Computed values

The (11-20) surface of MgHfAs2 [R3m, No. 160] (thickness t = 7.6 Å) was studied in r²SCAN, where its mean distance to the nearest neighbour equals 2.600 Å, its distance between the film's outermost nuclei equals 6.242 Å and its shortest distance between two atoms equals 2.549 Å.